Simulation summary

| formula | symmetry | theory | electronic mean free path at T = 300 K [nm] |
|---|---|---|---|
| body-centered cubic molybdenum | - | DFT (PBEsol) | 12.68 |
| rock salt scandium monosulphide | No. 225 | DFT (PBEsol) | 3.136 |